| Crystal | Space group | Theory | Formation energy referenced to the I-43d phases of Ge3N4 and Si3N4 [meV/atom] |
|---|---|---|---|
| SiGe2N4 | I-42d | r2SCAN | -4.248 |